compound	case	method	remark	result
CH$_{3}$OH on the (110) surface of molybdenum precovered with 10.7 oxygen atoms per nm²	lateral cell area: 1.12 nm²	rev-vdW-DF2	the layer has a lower arrangement that the search missed	sum of net atomic Bader charges over the adsorbate 0.08 e; work-function difference between the surface with and without the adsorbate -0.93 eV; highest adsorbate normal-mode frequency (harmonic approximation) 3486 cm-1
RhH(PF$_{3}$)$_{4}$ on NH-precovered Rh(111) (5.7 NH/nm²)	lateral cell area: 1.57 nm²	rev-vdW-DF2	an adsorbed state may be short-lived	sum of net atomic Bader charges over the adsorbate -0.84 e; work-function difference between the surface with and without the adsorbate 1.12 eV; highest adsorbate normal-mode frequency (harmonic approximation) 1285 cm-1
BCl$_{3}$ on clean B3 (zinc-blende) ZnS(110)	associative (non-dissociative) adsorption at 0.82 nm⁻²	r2SCAN+rVV10	-	adsorbate charge state from Bader charge analysis (net charge, electron gain negative) -0.13 e; shift in the local vacuum level above the surface upon adsorption 0.31 eV
SiHCl$_{3}$ adsorbed on the bare (111) facet of Al	associative (non-dissociative) adsorption at 0.91 nm⁻²	r2SCAN+rVV10	partly dissociated, with a bond stretched by over 18%; at best metastable, as a reacted form is lower in r2SCAN+rVV10; some Bader basins are ill defined	adsorbate charge state from Bader charge analysis (net charge, electron gain negative) -1.66 e
atomic Cl adsorbed on Si-terminated CoSi2(111) precovered with 0.7 iPr-dad per nm²	1.49 nm² cell, iPr-dad: 1,4-diisopropyl-1,4-diazabutadiene	rev-vdW-DF2	-	sum of net atomic Bader charges over the adsorbate -0.74 e; work-function difference between the surface with and without the adsorbate 0.17 eV; highest adsorbate normal-mode frequency (harmonic approximation) 290 cm-1
Rh(CH2CHCH2)(CO)2 adsorbed on Si-terminated MnP-type RhSi(011) (axes b < a < c) precovered with 7.6 CH3 per nm²	lateral cell area: 1.58 nm²	rev-vdW-DF2	the layer rearranges into a higher form than its reference, and a lower one may exist; the search may have missed a lower arrangement of the layer	sum of net atomic Bader charges over the adsorbate -1.42 e; work-function difference between the surface with and without the adsorbate 0.00 eV; highest adsorbate normal-mode frequency (harmonic approximation) 3158 cm-1
CH$_{3}$N(CH)CH$_{2}$* on Al-terminated Ni$_{2}$Al$_{3}$(10$\bar{1}$1)	-	rev-vdW-DF2	-	sum of net atomic Bader charges over the adsorbate -2.24 e; adsorbate-induced work function change, one adsorbate per 1.21 nm² -0.35 eV; highest adsorbate normal-mode frequency (harmonic approximation) 3015 cm-1
Si$_{2}$Cl$_{6}$ on hydroxylated β-Ga$_{2}$O$_{3}$(010) carrying 5.8 on-top and 5.8 bridging OH groups per square nanometre	associative (non-dissociative) adsorption at 0.73 nm⁻²	r2SCAN+rVV10	partly dissociated, with a bond stretched by over 18%; at best metastable, as a reacted form is lower in r2SCAN+rVV10; a bond of the surface opens	adsorbate charge state from Bader charge analysis (net charge, electron gain negative) 0.04 e; shift in the local vacuum level above the surface upon adsorption 1.05 eV
Si$_{3}$H$_{8}$ adsorbed on Si-terminated PtSi(011) (axes b < a < c) precovered with 6.3 Cl per nm²	lateral cell area: 1.58 nm²	rev-vdW-DF2	-	sum of net atomic Bader charges over the adsorbate 0.02 e; work-function difference between the surface with and without the adsorbate 0.04 eV; highest adsorbate normal-mode frequency (harmonic approximation) 2157 cm-1
SiCl2N(CH3)2 adsorbed on Si/Ti-terminated Ti5Si3(0001)	-	rev-vdW-DF2	the program warned about an electronic state	sum of net atomic Bader charges over the adsorbate -0.84 e; adsorbate-induced work function change, one adsorbate per 1.44 nm² -0.35 eV; highest adsorbate normal-mode frequency (harmonic approximation) 3031 cm-1
OH adsorbed on fluorinated monoclinic ZrO2(001), with 7.5 bridging F per nm²	coverage 0.93 per nm², intact	r2SCAN+rVV10	-	adsorbate charge state from Bader charge analysis (net charge, electron gain negative) -0.25 e; shift in the local vacuum level above the surface upon adsorption -0.26 eV; adsorbate spin magnetic moment from Hirshfeld partitioning (absolute value) 0.58 μ_B
W(CH3)Br4 adsorbed on W(110)	-	rev-vdW-DF2	some starts fell apart, so it may be short-lived	sum of net atomic Bader charges over the adsorbate -1.40 e; adsorbate-induced work function change, one adsorbate per 1.14 nm² 0.26 eV; highest adsorbate normal-mode frequency (harmonic approximation) 2909 cm-1
Al(CH$_{3}$)$_{3}$ on Ru(10$\bar{1}$5) + 2.4 Me-amd/nm² precoverage	1.69 nm² cell, Me-amd: N,N'-dimethylacetamidinate	rev-vdW-DF2	an adsorbed state may be short-lived; it may split as it lands	sum of net atomic Bader charges over the adsorbate 0.27 e; work-function difference between the surface with and without the adsorbate -0.06 eV; highest adsorbate normal-mode frequency (harmonic approximation) 3036 cm-1
SiH$_{3}$SiH$_{2}$SiH$_{2}$ adsorbate on the Si termination of TaSi$_{2}$(10$\bar{1}$2) with an existing CH$_{3}$O adlayer (7.9 CH$_{3}$O nm⁻²)	lateral cell area: 1.53 nm²	rev-vdW-DF2	the surface itself rearranges; the layer rearranges into a lower form than its reference; the layer has a lower arrangement that the search missed; the search may have missed a lower arrangement of the layer; may include a further rebuilding of the surface	sum of net atomic Bader charges over the adsorbate -0.25 e; work-function difference between the surface with and without the adsorbate 0.53 eV; highest adsorbate normal-mode frequency (harmonic approximation) 2141 cm-1
H2 adsorbed on Al-terminated Al3Ta(110) precovered with 3.6 N(CH3)2 per nm²	1.4 nm² cell	rev-vdW-DF2	-	sum of net atomic Bader charges over the adsorbate -0.02 e; work-function difference between the surface with and without the adsorbate -0.01 eV; highest adsorbate normal-mode frequency (harmonic approximation) 4231 cm-1
Ir(Me-amd)(CO)2 adsorbed on Ir(111) precovered with 7.4 Si per nm²	1.61 nm² cell, Me-amd: N,N'-dimethylacetamidinate	rev-vdW-DF2	the surface itself rearranges	sum of net atomic Bader charges over the adsorbate -0.92 e; work-function difference between the surface with and without the adsorbate -0.90 eV; highest adsorbate normal-mode frequency (harmonic approximation) 3084 cm-1
dicobalt hexacarbonyl tert-butylacetylene adsorbed on hydroxylated monoclinic HfO2(-111), with 2.3 terminal OH, 2.3 bridging OH and 2.3 H2O per nm²	associative (non-dissociative) adsorption at 0.76 nm⁻²	r2SCAN+rVV10	-	adsorbate charge state from Bader charge analysis (net charge, electron gain negative) -0.02 e; shift in the local vacuum level above the surface upon adsorption 0.02 eV
NiCl$_{2}$ adsorbed on Ni-terminated δ-Ni$_{2}$Si(100) (axes b < a < c) precovered with 7.6 CH$_{3}$ per nm²	lateral cell area: 1.05 nm²	rev-vdW-DF2	the search may have missed a lower arrangement of the layer	sum of net atomic Bader charges over the adsorbate -0.77 e; work-function difference between the surface with and without the adsorbate 0.48 eV; highest adsorbate normal-mode frequency (harmonic approximation) 340 cm-1
Al(CH3)2Cl adsorbed on Al-terminated γ-TiAl(110) precovered with 17.5 F per nm²	1.37 nm² cell	rev-vdW-DF2	the surface itself rearranges; the layer has a lower arrangement that the search missed; may include a further rebuilding of the surface	sum of net atomic Bader charges over the adsorbate 0.08 e; work-function difference between the surface with and without the adsorbate -0.20 eV; highest adsorbate normal-mode frequency (harmonic approximation) 3008 cm-1
CH$_{2}$C(C)CH/RuAl(110) with mixed Al/Ru termination	-	rev-vdW-DF2	-	sum of net atomic Bader charges over the adsorbate -1.46 e; adsorbate-induced work function change, one adsorbate per 1.01 nm² -0.30 eV; highest adsorbate normal-mode frequency (harmonic approximation) 3090 cm-1
H$_{2}$ adsorbed on (112)-oriented, Si-terminated tetragonal WSi$_{2}$ after prior adsorption of 12.1 O atoms/nm²	lateral cell area: 1.24 nm²	rev-vdW-DF2	the surface itself rearranges; may include a further rebuilding of the surface	sum of net atomic Bader charges over the adsorbate 0.00 e; work-function difference between the surface with and without the adsorbate -0.03 eV; highest adsorbate normal-mode frequency (harmonic approximation) 4257 cm-1
PH$_{3}$ on a GaN(0001) slab with 75% as many Cl as top Ga atoms	associative (non-dissociative) adsorption at 0.95 nm⁻²	r2SCAN+rVV10	the slab has an unscreened polarization field; at best metastable, as a reacted form is lower in r2SCAN+rVV10; a bond of the surface opens	adsorbate charge state from Bader charge analysis (net charge, electron gain negative) 0.27 e; shift in the local vacuum level above the surface upon adsorption -0.31 eV
CHF$_{3}$ adsorbed on the bare (111) facet of Ni	associative (non-dissociative) adsorption at 1.20 nm⁻²	r2SCAN+rVV10	-	adsorbate charge state from Bader charge analysis (net charge, electron gain negative) -0.05 e; ΔΦ$_{ads}$ 0.09 eV; adsorbate spin magnetic moment from Hirshfeld partitioning (absolute value) 0.00 μ_B
Cu(CH3C(O)CHC(CH2)O)(P(CH3)3) adsorbed on Al/Cu-terminated θ-CuAl2(101)	-	rev-vdW-DF2	some starts fell apart, so it may be short-lived	sum of net atomic Bader charges over the adsorbate -1.99 e; adsorbate-induced work function change, one adsorbate per 1.88 nm² -0.93 eV; highest adsorbate normal-mode frequency (harmonic approximation) 3112 cm-1
GaMe3 adsorbed on bare Nb(110)	associative (non-dissociative) adsorption at 0.81 nm⁻²	r2SCAN+rVV10	at best metastable, as a reacted form is lower in r2SCAN+rVV10	adsorbate charge state from Bader charge analysis (net charge, electron gain negative) -0.80 e; ΔΦ$_{ads}$ -0.44 eV
B2H6 adsorbed on hydroxylated wurtzite ZnO(0001), with 5.6 bridging OH per nm²	coverage 0.92 per nm², intact	r2SCAN+rVV10	the slab has an unscreened polarization field; at best metastable, as a reacted form is lower in r2SCAN+rVV10	adsorbate charge state from Bader charge analysis (net charge, electron gain negative) -0.04 e; shift in the local vacuum level above the surface upon adsorption 0.11 eV
SiMe3Cl adsorbed on β-Si3N4(10-10) with 4.5 NH2 and 4.5 NH per nm²	associative (non-dissociative) adsorption at 0.76 nm⁻²	r2SCAN+rVV10	-	adsorbate charge state from Bader charge analysis (net charge, electron gain negative) -0.01 e; shift in the local vacuum level above the surface upon adsorption 0.18 eV
Al(C$_{2}$H$_{5}$)$_{3}$_ad on the RhAl(110) facet terminated by both Al and Rh and already bearing C$_{2}$H$_{5}$ at a surface density of 4.0 nm⁻²	lateral cell area: 1.01 nm²	rev-vdW-DF2	it may split as it lands	sum of net atomic Bader charges over the adsorbate 0.24 e; work-function difference between the surface with and without the adsorbate 0.00 eV; highest adsorbate normal-mode frequency (harmonic approximation) 3038 cm-1
SiHCl$_{3}$ adsorbed on Cl-precovered (9.1 nm⁻²) Si-terminated NbSi$_{2}$(10$\bar{1}$2)	lateral cell area: 1.53 nm²	rev-vdW-DF2	the surface itself rearranges; the layer rearranges into a lower form than its reference; an adsorbed state may be short-lived; the layer has a lower arrangement that the search missed; the search may have missed a lower arrangement of the layer; may include a further rebuilding of the surface	sum of net atomic Bader charges over the adsorbate 0.00 e; work-function difference between the surface with and without the adsorbate 0.18 eV; highest adsorbate normal-mode frequency (harmonic approximation) 2253 cm-1
SiH3CH3 adsorbed on Ru/Si-terminated CsCl-type RuSi(110) precovered with 3.1 PF3 per nm²	lateral cell area: 0.97 nm²	rev-vdW-DF2	it may split as it lands	sum of net atomic Bader charges over the adsorbate 0.16 e; work-function difference between the surface with and without the adsorbate -0.38 eV; highest adsorbate normal-mode frequency (harmonic approximation) 3044 cm-1
adsorbed CH$_{3}$C(CH)NH$_{2}$ on Pt(111)	-	rev-vdW-DF2	-	sum of net atomic Bader charges over the adsorbate 0.10 e; adsorbate-induced work function change, one adsorbate per 1.29 nm² -1.10 eV; highest adsorbate normal-mode frequency (harmonic approximation) 3403 cm-1
Si-terminated HfSi(210) slab with SiH$_{2}$I$_{2}$ adsorbed (bulk axes b < c < a)	-	rev-vdW-DF2	an adsorbate has partly split; some starts fell apart, so it may be short-lived	sum of net atomic Bader charges over the adsorbate -1.01 e; adsorbate-induced work function change, one adsorbate per 1.07 nm² 0.64 eV; highest adsorbate normal-mode frequency (harmonic approximation) 2100 cm-1